DFT results

crystal; symmetry; theory; density of states N(E) averaged over approximately E_F ± 0.4 eV [states/eV per atom]; arithmetic mean of the Voigt and Reuss shear moduli [GPa]; VRH Young's modulus [GPa]; maximum phonon frequency at Γ (simulation cell) [1/cm]; Poisson's ratio (Voigt–Reuss–Hill average); polycrystalline P-wave velocity [km/s]
W3RuO8; Immm; PBEsol; 0.413; 122.2; 320.6; 850.9; 0.312; 6.714